{"formula": "SiH3Cl(ads) → SiH2Cl(ads) + H(ads) on CoSi2(111) (Si termination, Cl precoverage 9.9 nm⁻²)", "case": "surface cell area 1.12 nm²", "xc": "rev-vdW-DF2", "remark": "this method missed its lab check on clean surfaces' barriers; the layer has a lower arrangement that the search missed; the surface itself rearranges; the layer rearranges into a higher form than its reference, and a lower one may exist; may include a further rebuilding of the surface; DFT didn't follow the whole path; the clean surface's value is doubtful", "change in apparent activation energy relative to the clean surface, both measured from the gas phase [eV]": 1.31}
{"formula": "elementary step CH3CH(CH3)OH* → CH3CH(CH2)OH* + H* on CH2CHCH2-covered Ru(0001) with 2.9 preadsorbed CH2CHCH2 per nm²", "case": "surface cell area 1.02 nm²", "xc": "r²SCAN+rVV10//rev-vdW-DF2", "remark": "the same calculation in rev-vdW-DF2 missed its lab check on clean surfaces' barriers; it binds differently on the clean surface", "change in apparent activation energy relative to the clean surface, both measured from the gas phase [eV]": 0.44}
{"formula": "the reaction chd* → cyclo[CH2CHCHCHCHCH]* + H* on Rh(111) precovered with 7.9 CO per nm²", "case": "1.01 nm² cell, chd: 1,3-cyclohexadiene", "xc": "optB88-vdW//rev-vdW-DF2", "remark": "the same calculation in rev-vdW-DF2 missed its lab check on clean surfaces' barriers; the clean surface's value is doubtful", "change in apparent activation energy relative to the clean surface, both measured from the gas phase [eV]": 0.59}
{"formula": "elementary reaction Mo(C6H6)(CO)3(ads) → Mo(cyclo[CCHCHCHCHCH])(CO)3(ads) + H(ads) on Mo(110) bearing 1.7 pre-adsorbed C6H6 per nm²", "case": "surface cell area 1.75 nm²", "xc": "r²SCAN+rVV10//rev-vdW-DF2", "remark": "the same calculation in rev-vdW-DF2 missed its lab check on clean surfaces' barriers; the barrier may be too high, as the path starts above the reactants' lowest state; the clean surface's value is doubtful; it binds differently on the clean surface", "change in apparent activation energy relative to the clean surface, both measured from the gas phase [eV]": 0.89}
{"formula": "reaction SiH4* + F* → SiH3* + HF* on Si-terminated NbSi2(10-12) precovered with 16.3 F per nm²", "case": "surface cell area 1.53 nm²", "xc": "optB88-vdW//rev-vdW-DF2", "remark": "the same calculation in rev-vdW-DF2 missed its lab check on clean surfaces' barriers; the layer has a lower arrangement that the search missed; the surface itself rearranges; the layer rearranges into a higher form than its reference, and a lower one may exist; may include a further rebuilding of the surface; only an estimate, as no saddle converged; it binds differently on the clean surface", "change in apparent activation energy relative to the clean surface, both measured from the gas phase [eV]": 2.02}
{"formula": "SiH3Cl* scission to SiH3* + Cl* on Si-terminated PtSi (011) (axis convention b < a < c) precovered by 15.8 Si nm⁻²", "case": "surface cell area 1.58 nm²", "xc": "r²SCAN+rVV10//rev-vdW-DF2", "remark": "the same calculation in rev-vdW-DF2 missed its lab check on clean surfaces' barriers; the search may have missed a lower arrangement of the layer; it binds differently on the clean surface", "change in apparent activation energy relative to the clean surface, both measured from the gas phase [eV]": 0.00}
{"formula": "AlH(CH3)2* dissociation to Al(CH3)2* and H* on the Al/Sc-terminated Al3Sc(111) surface at a preadsorbed CH3 coverage of 8.6 nm⁻²", "case": "surface cell area 1.16 nm²", "xc": "rev-vdW-DF2", "remark": "this method missed its lab check on clean surfaces' barriers; it binds differently on the clean surface", "change in apparent activation energy relative to the clean surface, both measured from the gas phase [eV]": 2.00}
{"formula": "the reaction RhF6* → RhF5* + F* on Si-terminated MnP-type RhSi(011) (axes b < a < c) precovered with 3.8 N(CH3)2 per nm²", "case": "1.58 nm² cell", "xc": "optB88-vdW//rev-vdW-DF2", "remark": "the same calculation in rev-vdW-DF2 missed its lab check on clean surfaces' barriers; the layer rearranges into a higher form than its reference, and a lower one may exist; the clean surface's value is doubtful", "change in apparent activation energy relative to the clean surface, both measured from the gas phase [eV]": -0.64}
{"formula": "reaction Ni(iPr-amd)2* → Ni(iPr-amd)* + iPr-amd* on Ni/Si-terminated NiSi(111) precovered with 0.6 iPr-amd per nm²", "case": "1.54 nm² cell, iPr-amd: N,N'-diisopropylacetamidinate", "xc": "optB88-vdW//rev-vdW-DF2", "remark": "the same calculation in rev-vdW-DF2 missed its lab check on clean surfaces' barriers; the surface itself rearranges; the layer rearranges into a higher form than its reference, and a lower one may exist; the clean surface was searched harder than the layer; DFT didn't follow the whole path; it binds differently on the clean surface; the clean surface's value is doubtful", "change in apparent activation energy relative to the clean surface, both measured from the gas phase [eV]": 1.30}
{"formula": "the reaction SiH3Cl* → SiH3* + Cl* on Si-terminated tetragonal MoSi2(112) precovered with 1.8 C6H6 per nm²", "case": "1.65 nm² cell", "xc": "r²SCAN+rVV10//rev-vdW-DF2", "remark": "the same calculation in rev-vdW-DF2 missed its lab check on clean surfaces' barriers; the clean surface's cell may differ in width", "change in apparent activation energy relative to the clean surface, both measured from the gas phase [eV]": 0.28}
{"formula": "the reaction Ir(MeCp)(chd)* → Ir(chd)* + (MeCp)* on Ir(211) precovered with 7.7 NH per nm²", "case": "1.82 nm² cell, chd: 1,3-cyclohexadiene", "xc": "optB88-vdW//rev-vdW-DF2", "remark": "the same calculation in rev-vdW-DF2 missed its lab check on clean surfaces' barriers; the barrier may be far too high, as the path may not begin at the reactant's lowest pose; it binds differently on the clean surface", "change in apparent activation energy relative to the clean surface, both measured from the gas phase [eV]": 2.84}
{"formula": "reaction Si2H6* → SiH3SiH2* + H* on Si-terminated C54-TiSi2(111) precovered with 3.9 (Cp) per nm²", "case": "surface cell area 1.82 nm²", "xc": "rev-vdW-DF2", "remark": "this method missed its lab check on clean surfaces' barriers; the layer has a lower arrangement that the search missed; the saddle has no imaginary mode on a rigid slab; getting through the layer probably has a higher barrier; it binds differently on the clean surface; the clean surface's cell may differ in width", "change in apparent activation energy relative to the clean surface, both measured from the gas phase [eV]": 0.92}